DFT results

When Sb4Se3Te3 (C2/m) is calculated with PBE+D3(BJ) (remark: doubtful: the gap is so narrow that the bands may be inverted), the reciprocal of the direction-averaged inverse hole effective mass is 0.204 m0.

We ran revPBE+D3 on ordered Cs0.5Rb0.5CdF3 (Fm-3m) (remark: doubtful) and found that its reciprocal of the direction-averaged inverse hole effective mass is 1.070 m0.

We ran DFT (PBEsol) on Ca1 F8 Zn3 (Pm-3m) and found that its reciprocal of the direction-averaged inverse hole effective mass is 2.148 m0 and its highest phonon frequency at q = 0 for the cell used in the calculation is 459.5 cm-1.

When a sheet of O2 Pb1 Sn1 (P4mm) (2L) is calculated with rev-vdW-DF2, the reciprocal of the direction-averaged inverse hole effective mass is 4.499 m0.

We ran DFT (PBE) on ordered In0.5Ga0.5AlO3 (Cm) and found that its reciprocal of the direction-averaged inverse hole effective mass is 0.994 m0.

We ran r2SCAN+D3(BJ) on a sheet of ordered SnS1.5Se0.5 (C2/m) (1-layer slab) and found that its reciprocal of the direction-averaged inverse hole effective mass is 0.415 m0.

When As1 O8 P1 Sb2 (Pm) is calculated with r2SCAN meta-GGA, the reciprocal of the direction-averaged inverse hole effective mass is 0.768 m0.

When a sheet of ordered In0.5Ga0.5Se0.5Te0.5 (R3m) (2L) is calculated with PBE+D3 (remark: doubtful: the gap is so narrow that the bands may be inverted), the reciprocal of the direction-averaged inverse hole effective mass is 0.236 m0.

We ran r2SCAN meta-GGA on Al3 As2 P1 (P3m1) and found that its reciprocal of the direction-averaged inverse hole effective mass is 0.300 m0, its VRH shear modulus G is 47.11 GPa, its modulus of elasticity (Hill average) is 118.2 GPa, its elastic stiffness constant C11 is 152.3 GPa and its elastic stiffness constant C12 is 49.46 GPa.

We ran DFT (PBE) on HgZnSSe (R3m) (remark: doubtful: the gap is so narrow that the bands may be inverted) and found that its reciprocal of the direction-averaged inverse hole effective mass is 0.090 m0.

We ran DFT-LDA on Br1 Ca1 Cl5 Rb2 Sn1 (Amm2) and found that its reciprocal of the direction-averaged inverse hole effective mass is 0.481 m0 and its highest phonon frequency at q = 0 for the cell used in the calculation is 287.1 cm-1.

When Zn2CdSn3O6 (Cm) is calculated with DFT-LDA, the reciprocal of the direction-averaged inverse hole effective mass is 0.336 m0.